DFT results

DFT-LDA predicts that M'-yttrium orthotantalate (space group P2/c, #13) (-2.25% equibiaxial strain in (001), other strain components zero) has an energy relative to the unstrained cell of 15.73 meV/atom and a mean in-plane stress, positive in tension of -10.11 GPa.